The Zr_Ga defect in wolframite-type TaGaO4 (1 in 4) was studied in HSE06 (remark: doubtful: it includes the strain energy of another functional's geometry), where its ΔE_sub equals -2.58 eV.